[RPBE ΔSCF on r2SCAN+rVV10 geometries] clean NiSi(010) (Pnma setting, b the shortest axis), surface Ni atom (bonded to 5 Si, and to As of the adsorbate; 0.1 Å below the adsorbate-free surface's top heavy atom) beside reacted AsH3 (split into AsH (on Ni and Si) and 2 × H (on Si)), areal coverage of 0.89 per square nanometer (remark: its lab check passed, but had no case like this; the thin slab distorts; the surface is metastable, as it has a lower form; other products may be lower): core-level Ni 2p3/2 binding-energy shift (relative to the substrate's own line) = -0.55 eV